When an ordered monolayer of the sulfonic acid C8H18O3S (R-SO3H → RSO3* + ½ H2, R = octyl) on pristine Co(0001) is calculated with optB88-vdW on rev-vdW-DF2 geometries (remark: not checked against measurements; a small difference, which magnifies errors), the grafting energy per additional molecule between grafting densities of 3.17 and 3.81 nm⁻² (negative = favourable) is -2.3 eV and the grafting energy per additional molecule between grafting densities of 3.81 and 4.76 nm⁻² (negative = favourable) is -2.7 eV.

When an ordered monolayer of the amine C6H7N (R-NH2 → RNH2*, R = phenyl) on bare monoclinic HfO2(-111) is calculated with r2SCAN+rVV10 on rev-vdW-DF2 geometries (remark: not checked against measurements; a small difference, which magnifies errors; at one density or more, protons moved, so the layer isn't quite the equation's product), the grafting energy per additional molecule between grafting densities of 2.29 and 4.58 nm⁻² (negative = favourable) is -1.0 eV.

We ran rev-vdW-DF2//r2SCAN+rVV10 on an inhibitor layer of methanethiol (bound by MeSH → CH3S* + ½ H2) on bare W(110) surface (A = 1.48 nm² per cell) (remark: r2SCAN+rVV10 missed its lab check on layers' densities and losses; its electronic state is in doubt) and found that its ΔE_rxn per added molecule, 0 → 0.7 nm⁻² is -2.37 eV, its ΔE_rxn per added molecule, 0.7 → 1.3 nm⁻² is -2.34 eV, its ΔE_rxn per added molecule, 1.3 → 2 nm⁻² is -2.33 eV, its ΔE_rxn per added molecule, 2 → 2.7 nm⁻² is -2.31 eV, its ΔE_rxn per added molecule, 2.7 → 4 nm⁻² is -2.24 eV and its ΔE_rxn per added molecule, 4 → 4.7 nm⁻² is -1.99 eV.

When an inhibitor layer of bis(dimethylamino)dimethylsilane (bound by SiMe2(NMe2)2 → SiC6H17N2* + ½ H2) on bare Mo(110) surface (A = 1.54 nm² per cell) is calculated with r2SCAN+rVV10 (remark: this method missed its lab check on layers' densities and losses; its electronic state is in doubt; the full layer is bonded otherwise than a lone molecule), the ΔE_rxn per added molecule, 2 → 2.6 nm⁻² is 0.67 eV.

We ran ωB97M-V//r2SCAN+rVV10 on an inhibitor layer of 1,2-ethanedithiol (bound by ethanedithiol + OH* → C2H5S2* + H2O) on amorphous Al₂O₃ film surface with an areal OH density of 7.2/nm² (A = 1.11 nm² per cell) (remark: r2SCAN+rVV10 missed its lab check on layers' densities and losses; one patch of a glass that a learned potential made; the slab has a lower form) and found that its ΔE_rxn per added molecule, 0 → 0.9 nm⁻² is -0.22 eV and its ΔE_rxn per added molecule, 0.9 → 1.8 nm⁻² is -0.44 eV.

We ran optB88-vdW on rev-vdW-DF2 geometries on an ordered monolayer of the sulfonic acid C18H38O3S (R-SO3H → RSO3* + H*, R = octadecyl, H* on a surface anion) on bare monoclinic ZrO₂(1̄11) substrate (remark: not checked against measurements; a small difference, which magnifies errors) and found that its grafting energy per additional molecule between grafting densities of 2.25 and 4.51 nm⁻² (negative = favourable) is -3.6 eV.

When an ordered monolayer of the silanetriol C8H20O3Si (O-H* + R-Si(OH)3 → O-Si(OH)2R* + H2O, R = octyl) on 4H-SiC(0001), with one OH on each top Si atom is calculated with BEEF-vdW on rev-vdW-DF2 geometries (remark: not checked against measurements; on the hexagonally stacked one of this polytype's two terraces; the silanes aren't cross-linked; a small difference, which magnifies errors), the grafting energy per additional molecule between grafting densities of 3.49 and 4.07 nm⁻² (negative = favourable) is 0.1 eV and the grafting energy per additional molecule between grafting densities of 4.07 and 4.88 nm⁻² (negative = favourable) is 3.9 eV.

When an ordered monolayer of the phosphonic acid C8H19O3P (R-PO(OH)2 → RPO3* + H2, R = octyl) on pristine Cu(111) is calculated with BEEF-vdW on rev-vdW-DF2 geometries (remark: not checked against measurements; a small difference, which magnifies errors; at one density or more, includes a rearrangement of the surface), the grafting energy per additional molecule between grafting densities of 4.55 and 5.21 nm⁻² (negative = favourable) is 2.1 eV.

We ran rev-vdW-DF2//r2SCAN+rVV10 on an inhibitor layer of butanethiol (bound by BuSH + OH* → C4H9S* + H2O) on amorphous InGaZnO₄ film surface with an areal OH density of 6.9/nm² (A = 1.16 nm² per cell) (remark: r2SCAN+rVV10 missed its lab check on layers' densities and losses; one patch of a glass that a learned potential made; the slab has a lower form) and found that its ΔE_rxn per added molecule, 0 → 0.9 nm⁻² is -0.75 eV, its ΔE_rxn per added molecule, 0.9 → 1.7 nm⁻² is -0.55 eV, its ΔE_rxn per added molecule, 1.7 → 2.6 nm⁻² is -0.56 eV, its ΔE_rxn per added molecule, 2.6 → 3.4 nm⁻² is -0.56 eV, its ΔE_rxn per added molecule, 3.4 → 4.3 nm⁻² is -0.33 eV and its ΔE_rxn per added molecule, 4.3 → 5.2 nm⁻² is -0.12 eV.

When an ordered monolayer of the silanetriol C2H8O3Si (O-H* + R-Si(OH)3 → O-Si(OH)2R* + H2O, R = ethyl) on α-quartz SiO₂(0001) with a surface concentration of geminal silanols of 9.7 × 10¹⁴ cm⁻² is calculated with BEEF-vdW on rev-vdW-DF2 geometries (remark: not checked against measurements; the silanes aren't cross-linked; a small difference, which magnifies errors), the grafting energy per additional molecule between grafting densities of 3.25 and 4.87 nm⁻² (negative = favourable) is -0.1 eV.

When an ordered monolayer of the carboxylic acid C13H10O2 (R-COOH → RCOO* + H*, R = biphenyl-4-yl, H* on a surface anion) on bare monoclinic WO₃(001) substrate is calculated with rev-vdW-DF2 (remark: not checked against measurements; a small difference, which magnifies errors; at one density or more, protons moved, so the layer isn't quite the equation's product), the grafting energy per additional molecule between grafting densities of 1.84 and 3.69 nm⁻² (negative = favourable) is -2.1 eV.

When an inhibitor layer of butanethiol (bound by BuSH + OH* → C4H9S* + H2O) on amorphous Ta₂O₅ film surface with an areal OH density of 4.7/nm² (A = 1.27 nm² per cell) is calculated with r2SCAN+rVV10 (remark: this method missed its lab check on layers' densities and losses; one patch of a glass that a learned potential made; the slab has a lower form), the ΔE_rxn per added molecule, 0 → 0.8 nm⁻² is -0.20 eV, the ΔE_rxn per added molecule, 0.8 → 1.6 nm⁻² is -0.08 eV and the ΔE_rxn per added molecule, 1.6 → 2.4 nm⁻² is 0.11 eV.